Simulation summary

According to PBEsol+D3(BJ), Se₆TeZn₇ (Imm2) (remark: doubtful: it includes the strain energy of another functional's geometry) has a formation energy of -0.42 eV/atom.

According to AM05, HfMo₄TaW₂ (P4/mmm) has a formation energy of -0.10 eV/atom.

According to MACE-MPA-0 (machine-learned potential), Bi₃Cd₃GaIn₂S₃ (Cm) has a formation energy of -0.27 eV/atom.

According to PBEsol, CaLaPdGa (F-43m) has a formation energy of -0.57 eV/atom.

At the LDA level, Se₃TaTeW (P3m1) shows a formation energy of -0.55 eV/atom.

At the LDA level, SrPtCuZn (R3m) (remark: doubtful: it includes the strain energy of another functional's geometry) shows a formation energy of -0.45 eV/atom.

According to HSE06, BeCuF₄ (P2₁/c) has a formation energy of -2.43 eV/atom.

At the HSE06 level, AgBrF₃Na₃ (Pm3̄m) shows a formation energy of -1.94 eV/atom.

At the PBEsol+D3(BJ) level, BiCa₂MgSb (Cmc2₁) (remark: doubtful: it includes the strain energy of another functional's geometry) shows a formation energy of -0.84 eV/atom.

According to r²SCAN+D3(BJ), Li3NbSeTe3 (R3m) (remark: doubtful: it includes the strain energy of another functional's geometry) has a formation energy of -0.76 eV/atom.

According to PET-OMat-S+D3(BJ) (machine-learned potential), chalcopyrite Ga2PAs (I-42d) has a formation energy of -0.34 eV/atom.

At the MACE-MPA-0 (machine-learned potential) level, Al₂BaCaIn₂Te₈ (P422) shows a formation energy of -0.81 eV/atom.

According to PET-OMAD-S (machine-learned potential), AlAs₂Ga₂P (Imm2) has a formation energy of -0.38 eV/atom.

According to vdW-DF-cx, BaCaZn (P4/nmm) (remark: doubtful: it includes the strain energy of another functional's geometry) has a formation energy of -0.14 eV/atom.

According to SOGGA, AsBa₂O₆Sc (Fm3̄m) has a formation energy of -2.69 eV/atom.

According to PBEsol, C₆CaMgN₆O₆Sr (R3) has a formation energy of -1.27 eV/atom.

According to AM05, Co₃CuMo₂ (P6̄m2) (remark: doubtful: it includes the strain energy of another functional's geometry) has a formation energy of 0.23 eV/atom.

According to PBEsol, V5Fe2Ru (Cmmm) has a formation energy of -0.22 eV/atom.

According to r²SCAN-L, CNTaTi (Pmm2) has a formation energy of -0.79 eV/atom.

At the r2SCAN level, CdCu₂STe₃Ti (Cm) shows a formation energy of -0.50 eV/atom.

At the r2SCAN level, HfLu₃Pd₄ (Cm) shows a formation energy of -0.88 eV/atom.

According to r²SCAN-L, MgCaS2 (R-3m) has a formation energy of -1.97 eV/atom.

According to PET-MAD-S 1.6 (machine-learned potential), Al₆As₃P₂Sb (P3m1) has a formation energy of -0.55 eV/atom.

At the PET-OMat-S (machine-learned potential) level, MoNbSi₅Ti (P4/mmm) (remark: doubtful: it relaxed to a cell whose proportions differ from the given one's by over 8%) shows a formation energy of -0.03 eV/atom.